Computed values

Within WC, In5GaAl4P4As6 [Pm] (remark: doubtful: it includes the strain energy of another functional's geometry) is found to have a mixing energy relative to Ga3Al2P2As3 and In3Al2P2As3 in the Cm structure of -1.430 meV atom⁻¹.
Within DFT-r2SCAN, monoclinic InGa2Al2P2As3 [Pm, #6] (remark: doubtful: it includes the strain energy of another functional's geometry) is found to have a mixing energy relative to Ga3Al2P2As3 and In3Al2P2As3 in the Cm structure of 3.222 meV atom⁻¹.